Compound  Case  Method  Remark  O 1s XPS binding energy referred to the vacuum level of the surface before adsorption and calibrated to a single measured peak [eV]  O 1s binding energy shift relative to the substrate peak [eV]
a-SiO₂ with CH₃ bonded to surface Si at 4.1 groups/nm²  O atom (in a molecule with no bond to the surface; bonded to H and S; donating an H bond to O) of intact adsorbed MeSO3H, coverage 0.69 per nm²  HSE06 ΔSCF on r²SCAN+rVV10 geometries  its lab check passed, but had no case like this; one small patch, and a learned potential made the glass  538.29  1.01